DFT results

Al3InPAs3 (Pmm2) was studied in r²SCAN (remark: without LO-TO splitting), where its highest optical phonon frequency at Γ equals 420 cm⁻¹. Within GGA-PBEsol, BiCuAg (I4mm) (on the lattice of AgCuIn) (remark: doubtful: differences from other cells or methods may come from unequal k-meshes, smearings or other settings; without LO-TO splitting) is found to have a highest optical phonon frequency at Γ of 178 cm⁻¹.